Computed values

HSE06 run on monoclinic HfO2 [P21/c], Bi on Hf's site, net spin 0 μB at charge +1 and 1 μB at charge 0 (remark: one charge is never the lowest (negative U); such values missed their lab check) finished: emission width at 0 K (electron capture at charge +1) = 0.64 eV